Calculated properties

## Si3N4, primary knock-on nitrogen atom, β-phase Si3N4, 20.6 eV primary knock-on atom from a site off the C_3 axes, 3-fold coordinated by Si, 182-atom simulation cell at 0 K, launched roughly 3° off [0001], 34° from head-on with a bonded neighbour, aimed to miss the N atom 2.9 Å ahead by 0.1 Å, one run
r2SCAN meta-GGA results
remark: not checked against measurements
trajectory's peak potential energy above that of the defect-free crystal: 16.65 eV

## Si (Fd-3m), recoiling Si atom, bonded to 4 Si, 144-atom cell at 0 K, kicked along [0.77 -1 0.16], 43° from pointing at a bonded neighbour, on a line that passes 0.7 Å from the Si atom 3.8 Å ahead, one trajectory after a recoil of 14.3 eV
r2SCAN molecular dynamics results
potential energy increase ΔU with respect to the ideal lattice after 3.42 fs: 0.72 eV
potential energy increase ΔU with respect to the ideal lattice after 5.77 fs: 1.87 eV
potential energy increase ΔU with respect to the ideal lattice after 8.25 fs: 3.24 eV
potential energy increase ΔU with respect to the ideal lattice after 10.9 fs: 4.26 eV
potential energy increase ΔU with respect to the ideal lattice after 16.7 fs: 4.44 eV
potential energy increase ΔU with respect to the ideal lattice after 24.54 fs: 6.04 eV

## SiO2, primary knock-on oxygen atom, alpha-quartz lattice, 180-atom simulation box at 0 K, single 35.7 eV recoil event along [-0.37 -0.63 1 -0.83] from a site 2-fold coordinated by Si, 23° off head-on with a bonded neighbor, Si atom 1.5 Å along and 0.6 Å off the launch line
RPBE on r2SCAN geometries results
remark: not checked against measurements
trajectory's peak potential energy above that of the defect-free crystal: 23.52 eV

## AlN (P63mc), recoiling N atom, wurtzite structure, bonded to 4 Al, 192-atom cell at 0 K, kicked about 3° off [10-10], 59° from pointing at a bonded neighbour, on a line that passes 0.5 Å from the Al atom 3.6 Å ahead, one trajectory after a recoil of 15.7 eV
PBEsol on r2SCAN geometries results
remark: not checked against measurements
trajectory's peak potential energy above that of the defect-free crystal: 12.57 eV

## SiC (F-43m), primary knock-on carbon atom, 20.6 eV PKA bonded to 4 Si, 184-atom supercell, 0 K, recoil along [0.17 -1 0.01], 48° from the direction to a bonded neighbor, impact parameter 0.7 Å relative to the C atom 4.3 Å ahead, single trajectory
r2SCAN molecular dynamics results
potential energy increase ΔU with respect to the ideal lattice after 25.39 fs: 15.82 eV
potential energy increase ΔU with respect to the ideal lattice after 35.58 fs: 17.88 eV
potential energy increase ΔU with respect to the ideal lattice after 54.04 fs: 18.18 eV
potential energy increase ΔU with respect to the ideal lattice after 81.94 fs: 16.38 eV
potential energy increase ΔU with respect to the ideal lattice after 120.74 fs: 16.80 eV
potential energy increase ΔU with respect to the ideal lattice after 180.21 fs: 16.47 eV